In the lab, Mg2Sn (Fm-3m) shows a shear modulus of 34.2 GPa (Voigt average from measured stiffnesses), a C11 of 82.4 GPa, a C12 of 20.8 GPa and a C44 of 36.6 GPa. We ran LDA on antifluorite Mg2Sn [Fm-3m] and found that its Hill-averaged shear modulus GH is 30.13 GPa, its E_VRH is 74.52 GPa, its C11 is 81.34 GPa, its C12 is 30.08 GPa, its C44 is 33.56 GPa and its Poisson's ratio from the Hill-averaged bulk and shear moduli is 0.237.
We ran PET-OMAD-S (machine-learned potential) on Zr2WAlN4 [Cm] and found that its Hill-averaged shear modulus GH is 105.8 GPa, its E_VRH is 277.0 GPa, its Poisson's ratio from the Hill-averaged bulk and shear moduli is 0.309, its longitudinal wave velocity of the polycrystalline aggregate is 6.696 km s⁻¹, its polycrystalline shear wave velocity is 3.519 km s⁻¹ and its Debye characteristic temperature from elastic data is 528.2 K.
We ran MACE-MPA-0 (machine-learned potential) on PdCr2RuP4 [P-3m1] and found that its Hill-averaged shear modulus GH is 54.92 GPa, its E_VRH is 148.9 GPa, its C11 is 210.3 GPa, its C12 is 151.1 GPa, its C13 is 139.2 GPa and its C33 is 278.6 GPa.
When Co3Ni4Ag [P2/m] is calculated with SevenNet-0 (machine-learned potential), the Hill-averaged shear modulus GH is 61.44 GPa, the E_VRH is 166.0 GPa, the Poisson's ratio from the Hill-averaged bulk and shear moduli is 0.351, the longitudinal wave velocity of the polycrystalline aggregate is 5.397 km s⁻¹, the polycrystalline shear wave velocity is 2.586 km s⁻¹ and the Debye characteristic temperature from elastic data is 381.0 K.
When KBiTe2 [R-3m] (on the lattice of TlBiTe2) is calculated with SevenNet-0 (machine-learned potential), the Hill-averaged shear modulus GH is 11.57 GPa, the E_VRH is 30.60 GPa, the C11 is 48.50 GPa, the C12 is 19.22 GPa, the C13 is 22.85 GPa and the C33 is 34.34 GPa.
We ran PET-OMAD-S+D3(BJ) (machine-learned potential) on Sn4Se3S5 [Cm] and found that its Hill-averaged shear modulus GH is 23.69 GPa, its E_VRH is 59.94 GPa and its Poisson's ratio from the Hill-averaged bulk and shear moduli is 0.265.
We ran MACE-MPA-0 (machine-learned potential) on CaZn3O4 [P3m1] and found that its Hill-averaged shear modulus GH is 23.09 GPa, its E_VRH is 64.57 GPa, its C11 is 150.2 GPa, its C12 is 85.75 GPa, its C13 is 79.09 GPa and its C33 is 162.1 GPa.
We ran PBEsol on ordered In0.5Ga0.5As [P3m1] and found that its Hill-averaged shear modulus GH is 31.04 GPa, its E_VRH is 79.47 GPa, its C11 is 102.8 GPa, its C12 is 42.31 GPa, its C13 is 30.89 GPa and its C33 is 128.8 GPa.
We ran PBE on InAl2As3 [P3m1] (same cell size and shape as InAl2Sb3) and found that its Hill-averaged shear modulus GH is 24.07 GPa, its E_VRH is 48.10 GPa, its C11 is 48.54 GPa, its C12 is 0.91 GPa, its C13 is -1.91 GPa and its C33 is 52.79 GPa.
We ran PET-OMat-S (machine-learned potential) on HfSiC2 [P3m1] and found that its Hill-averaged shear modulus GH is 50.66 GPa, its E_VRH is 137.7 GPa, its C11 is 286.7 GPa, its C12 is 91.89 GPa, its C13 is 93.79 GPa and its C33 is 342.7 GPa.
We ran PBE on GeSiO4 [I-4] and found that its Hill-averaged shear modulus GH is 24.46 GPa, its E_VRH is 57.05 GPa, its C11 is 70.96 GPa, its C12 is -15.20 GPa and its C13 is 22.33 GPa.
Experimentally, C (diamond, Fd-3m) has a shear modulus of 535 GPa and a Young's modulus of 1141 GPa (natural diamond). We ran GFN1-xTB (tight binding) on 4H diamond (C) and found that its Hill-averaged shear modulus GH is 510.9 GPa, its E_VRH is 1160 GPa, its C11 is 1250 GPa, its C12 is 215.3 GPa, its C13 is 114.2 GPa and its C33 is 1381 GPa.
We ran PET-OMat-S (machine-learned potential) on In4PAs2Sb [Cm] and found that its Hill-averaged shear modulus GH is 24.13 GPa and its E_VRH is 61.63 GPa.
When Ba2TiO4 [I4/mmm] (same cell size and shape as Sr2TiO4) is calculated with MACE-MPA-0 (machine-learned potential), the Hill-averaged shear modulus GH is 59.50 GPa, the E_VRH is 161.4 GPa, the C11 is 291.7 GPa, the C12 is 118.7 GPa, the C13 is 129.6 GPa and the C33 is 356.1 GPa.
We ran PET-MAD-S 1.6 (machine-learned potential) on Ti4PdPt3Ge4 [P-43m] and found that its Hill-averaged shear modulus GH is 62.15 GPa, its E_VRH is 163.0 GPa, its C11 is 202.6 GPa, its C12 is 114.2 GPa, its C44 is 78.08 GPa and its Poisson's ratio from the Hill-averaged bulk and shear moduli is 0.311.
We ran GFN1-xTB (tight binding) on InGaAlAs3 [P3m1] and found that its Hill-averaged shear modulus GH is 17.56 GPa, its E_VRH is 48.02 GPa, its C11 is 92.30 GPa, its C12 is 45.73 GPa, its C13 is 42.61 GPa and its C33 is 96.83 GPa.